Ca2PbSe3 (space group P-3m1)
functional: HSE06 hybrid DFT
calculated band gap Eg: 2.35 eV

LuInS2 (space group R3m)
functional: HSE06 hybrid DFT
remark: doubtful: it includes the strain energy of another functional's geometry
enthalpy of formation: -1.49 eV atom⁻¹

La2PdZnAs2O2 (space group P-4m2), +0.8% uniaxial strain along [100]
functional: rev-vdW-DF2
density of states N(E) averaged over approximately EF ± 0.2 eV: 0.448 states/eV per atom

Zn3Se2Te (space group C222)
functional: mTASK
calculated band gap Eg: 2.63 eV

Ti3Co2Ni3 (space group P-62m)
functional: DFT-LDA
density of states N(E) averaged over approximately EF ± 0.2 eV: 0.880 states/eV per atom

ordered CsCl0.2I0.8 (space group Immm)
functional: GGA-PBEsol
enthalpy of formation: -1.76 eV atom⁻¹

Nb4ZrS9Te (space group P3m1)
functional: r2SCAN+D3(BJ)
enthalpy of formation: -1.27 eV atom⁻¹

SrSiTeO6 (space group P-6c2)
functional: r2SCAN meta-GGA
electron band mass: 0.55 m0

PbYAgS2Se (space group Cmcm)
functional: AM05
electron band mass: 0.46 m0

ordered Zr0.5Ti0.5WN (space group Amm2)
functional: MACE-MPA-0 (machine-learned potential)
lowest zone-center optical phonon frequency (negative if imaginary): -36.18 1/cm

NaMg3ZnPAs2 (space group Pmm2)
functional: DFT-LDA
enthalpy of formation: -0.47 eV atom⁻¹

LaCo2GeP (space group I4mm)
functional: WC
magnetic moment per atom: 0.28 μB per atom

SO3 (space group P21/c), +4.5% shear strain between [001] and [010]
functional: r2SCAN+D3(BJ)
strain energy: 0.697 meV atom⁻¹
τ_shear: 0.387 GPa

CuC2N3 (space group Cmcm)
functional: SevenNet-l3i5+D3(BJ) (machine-learned potential)
remark: doubtful: it relaxed to a cell whose proportions differ from the given one's by over 8%
volume per atom: 12.6 A^3/atom

ordered AlP0.5As0.5 (space group R-3m), +0.8% biaxial strain in the (0001) plane
functional: r2SCAN-L
calculated band gap Eg: 0.00 eV

Sr2CuZn (space group R3m)
functional: r2SCAN+D3(BJ)
lowest zone-center optical phonon frequency (negative if imaginary): 66.02 1/cm